DFT results

With HSE06 on r2SCAN geometries, we obtain for a Ga atom (bonded to 4 O at 1.83 to 1.90 Å) in amorphous ternary oxide containing indium and gallium in a mole ratio of 1 to 1 (defect-free, quenched sample 8) (remark: such values missed their lab check; a learned potential made the glass; the sign means little, as η is near 1) a quadrupole coupling C_Q of ⁷¹Ga of -10.1 MHz.
With HSE06 on r2SCAN geometries, we obtain for a Ga atom (with a share of the trapped electrons; neighbours O at 1.91, 1.92 and 2.09 Å; nearest metal In at 2.82 Å; 2.26 Å from the defect) at an O vacancy holding one H (charge -1; as H on metal; the missing O was bonded to 1 In, 1 Ga and 1 Zn; nearest metals In at 1.8 Å, Zn at 2.1 Å, Ga at 2.3 Å, In at 3.2 Å and In at 3.3 Å) in amorphous indium gallium zinc oxide with an atomic ratio of In:Ga:Zn = 2:3:1 (remark: such values missed their lab check; a learned potential made the glass; it may ionize in a larger cell; metals trap two of the electrons, and in HSE06 such forms are almost never as stable as charge +1; includes a lasting rearrangement of the glass) a quadrupole coupling C_Q of ⁷¹Ga of -29.4 MHz and a field-gradient asymmetry η of 0.78.
With r2SCAN, we obtain for a Ga atom (bonded to 4 O; 3.67 Å from the defect) at an O vacancy (charge 0; the missing O was bonded to 3 Ga; nearest metals Ga at 1.5 Å, Ga at 1.6 Å, Ga at 2.1 Å, Ga at 3.6 Å and Ga at 3.7 Å) in amorphous ternary oxide containing gallium and zinc in a mole ratio of 5 to 1 (remark: such values missed their lab check; a learned potential made the glass) a quadrupole coupling C_Q of ⁷¹Ga of 25.0 MHz and a field-gradient asymmetry η of 0.42.
With r2SCAN, we obtain for a Ga atom (bonded to 5 O at 1.82 to 2.28 Å) in Ga2O3 in the amorphous state (defect-free, quenched sample 6) (remark: such values missed their lab check; a learned potential made the glass) a quadrupole coupling C_Q of ⁷¹Ga of 19.2 MHz and a field-gradient asymmetry η of 0.58.
With HSE06 on r2SCAN geometries, we obtain for a Ga atom (bonded to 5 O; 3.50 Å from the defect) at an O vacancy with one H 3.9 Å away (charge -1; as H on metal; the missing O was bonded to 2 Ga and 1 Zn; the metals nearest to the vacant site are Ga at 1.3 Å, Ga at 2.1 Å, In at 2.1 Å, Ga at 3.3 Å and Ga at 3.4 Å) in amorphous indium gallium zinc oxide with an atomic ratio of In:Ga:Zn = 1:2:1 (remark: such values missed their lab check; a learned potential made the glass; metals trap two of the electrons, and in HSE06 such forms are almost never as stable as charge +1) a quadrupole coupling C_Q of ⁷¹Ga of 12.9 MHz.
With HSE06 on r2SCAN geometries, we obtain for a Ga atom (neighbours O at 1.87, 1.88 and 1.90 Å; H at 1.55 Å; nearest metal Zn at 2.83 Å; 1.55 Å from the defect) at an O vacancy holding two H (charge 0; as two H on metals; the missing O was bonded to 3 Ga; nearest metals Ga at 2.1 Å, Ga at 2.3 Å, Ga at 2.9 Å, Zn at 3.0 Å and Ga at 3.2 Å) in amorphous indium gallium zinc oxide with an atomic ratio of In:Ga:Zn = 1:4:1 (remark: such values missed their lab check; a learned potential made the glass; includes a lasting rearrangement of the glass) a quadrupole coupling C_Q of ⁷¹Ga of -26.5 MHz and a field-gradient asymmetry η of 0.49.
With r2SCAN, we obtain for a Ga atom (bonded to 4 O; 3.11 Å from the defect) at interstitial H (charge -1; as H on metal; nearest metals In at 1.8 Å, In at 2.2 Å, Zn at 2.4 Å, Ga at 3.1 Å and Ga at 3.3 Å) in InGaZnO4 in the amorphous state (remark: such values missed their lab check; a learned potential made the glass; usually not the lowest form at this charge; includes a lasting rearrangement of the glass) a quadrupole coupling C_Q of ⁷¹Ga of -18.0 MHz and a field-gradient asymmetry η of 0.76.
With HSE06 on r2SCAN geometries, we obtain for a Ga atom (bonded to 4 O at 1.86 to 1.92 Å) in amorphous ternary oxide containing gallium and zinc in a mole ratio of 1 to 2 (defect-free, quenched sample 5) (remark: such values missed their lab check; a learned potential made the glass) a quadrupole coupling C_Q of ⁷¹Ga of 23.4 MHz.
With r2SCAN, we obtain for a Ga atom (bonded to 4 O at 1.80 to 1.95 Å) in amorphous ternary oxide containing gallium and zinc in a mole ratio of 1 to 1 (defect-free, quenched sample 8) (remark: such values missed their lab check; a learned potential made the glass) a quadrupole coupling C_Q of ⁷¹Ga of -20.8 MHz and a field-gradient asymmetry η of 0.51.
Calculations on a Ga atom (neighbours O at 1.79, 1.89 and 1.90 Å; H at 1.53 Å; nearest metal Ga at 3.06 Å; 1.53 Å from the defect) at interstitial H (charge -1; as H on metal; nearest metals Ga at 1.5 Å, Ga at 1.9 Å, Ga at 2.8 Å, In at 3.0 Å and Ga at 3.1 Å) in amorphous In-Ga oxide (In:Ga = 1:2) with HSE06 on r2SCAN geometries (remark: such values missed their lab check; a learned potential made the glass; usually not the lowest form at this charge) yield a quadrupole coupling C_Q of ⁷¹Ga of -32.5 MHz and a field-gradient asymmetry η of 0.35.
With LAK on r2SCAN geometries, we obtain for a Ga atom (bonded to 4 O; 3.58 Å from the defect) at interstitial H (charge -1; as H on metal; nearest metals Zn at 1.6 Å, Zn at 1.9 Å, Ga at 2.5 Å, Zn at 2.6 Å and Ga at 3.0 Å) in amorphous indium gallium zinc oxide with an atomic ratio of In:Ga:Zn = 1:1:2 (remark: such values missed their lab check; a learned potential made the glass; usually not the lowest form at this charge) a quadrupole coupling C_Q of ⁷¹Ga of -16.4 MHz.
Calculations on a Ga atom (bonded to 5 O at 1.89 to 2.10 Å) in amorphous ternary oxide containing indium and gallium in a mole ratio of 2 to 1 (defect-free, quenched sample 3) with r2SCAN (remark: such values missed their lab check; a learned potential made the glass) yield a quadrupole coupling C_Q of ⁷¹Ga of 24.5 MHz and a field-gradient asymmetry η of 0.34.
With HSE06 on r2SCAN geometries, we obtain for a Ga atom (bonded to 4 O; 2.53 Å from the defect) at interstitial H (charge -1; as H on metal; nearest metals Ga at 1.6 Å, Ga at 2.0 Å, Ga at 2.5 Å, Ga at 3.1 Å and Zn at 3.4 Å) in amorphous Ga-Zn oxide (Ga:Zn = 2:1) (remark: such values missed their lab check; a learned potential made the glass; usually not the lowest form at this charge; the sign means little, as η is near 1) a quadrupole coupling C_Q of ⁷¹Ga of 13.4 MHz.
Calculations on a Ga atom (bonded to 4 O; 2.31 Å from the defect) at an O vacancy holding two H (charge +2; as one H on metal and a hydroxyl; the missing O was bonded to 3 Ga; nearest metals Ga at 1.9 Å, Ga at 2.2 Å, Ga at 2.3 Å, In at 3.5 Å and Ga at 3.7 Å) in amorphous ternary oxide containing indium and gallium in a mole ratio of 1 to 5 with HSE06 on r2SCAN geometries (remark: such values missed their lab check; a learned potential made the glass) yield a quadrupole coupling C_Q of ⁷¹Ga of 29.0 MHz.
With HSE06 on r2SCAN geometries, we obtain for a Ga atom (bonded to 5 O; 3.23 Å from the defect) at an O vacancy with one H 3.6 Å away (charge -1; as H on metal; the missing O was bonded to 3 In and 1 Ga; the metals nearest to the vacant site are Zn at 1.5 Å, Ga at 1.6 Å, In at 2.5 Å, Zn at 2.8 Å and Zn at 3.5 Å) in amorphous indium gallium zinc oxide with an atomic ratio of In:Ga:Zn = 3:1:2 (remark: such values missed their lab check; a learned potential made the glass; it may ionize in a larger cell; metals trap two of the electrons, and in HSE06 such forms are almost never as stable as charge +1) a quadrupole coupling C_Q of ⁷¹Ga of 26.5 MHz.
With HSE06 on r2SCAN geometries, we obtain for a Ga atom (bonded to 4 O at 1.88 to 1.90 Å) in amorphous indium gallium zinc oxide with an atomic ratio of In:Ga:Zn = 3:2:1 (defect-free, quenched sample 5) (remark: such values missed their lab check; a learned potential made the glass) a quadrupole coupling C_Q of ⁷¹Ga of 12.9 MHz.